{"formula": "FeB-type HfSi", "case": "(100) surface, slab thickness = 10.2 Å", "xc": "rev-vdW-DF2", "density of states N(E) averaged over approximately EF ± 0.2 eV [states/eV per atom]": 0.556}
{"formula": "L12 Ag3In", "sg": "Pm-3m", "xc": "revPBE", "remark": "doubtful: the k-mesh, or the interpolation on it, may be too coarse", "density of states N(E) averaged over approximately EF ± 0.4 eV [states/eV per atom]": 0.299}
{"formula": "GaIn3Se4", "sg": "Pm", "case": "two-dimensional (2D) nanosheet, layer count 1", "xc": "PBE+D3", "remark": "doubtful", "ionisation energy [eV]": 5.91}
{"formula": "Bi2Te3", "sg": "R-3m", "case": "two-dimensional (2D) nanosheet, 3 ML", "xc": "HSE06@PBE", "E_vac − E_CBM [eV]": 4.27, "measured": "Bi2Te3 (R-3m): electron affinity = 5.2 eV"}
{"formula": "LaSH", "sg": "P4/nmm", "xc": "DFT (r2SCAN)", "lattice constant a [Å]": 4.071, "length of lattice vector c [Å]": 6.605, "D_calc [g/cm³]": 5.217, "mean nearest-neighbour (NN) spacing [Å]": 2.655, "closest atom–atom distance [Å]": 2.499}
{"formula": "C11b CuHf2", "case": "(110) surface, slab thickness = 11.0 Å", "xc": "DFT (PBE)", "density of states N(E) averaged over approximately EF ± 0.2 eV [states/eV per atom]": 0.902}
{"formula": "Co", "sg": "Fm-3m", "case": "(001) surface, slab thickness = 20.8 Å", "xc": "WC", "density of states N(E) averaged over approximately EF ± 0.2 eV [states/eV per atom]": 1.142, "near-EF spin polarization [%]": -72.79, "largest atomic spin magnetic moment [μ_B]": 1.841}
{"formula": "NiCo", "sg": "R-3m", "case": "(10-10) surface, slab thickness = 5.6 Å", "xc": "MEAM (force field)", "specific surface energy [J/m2]": 1.96}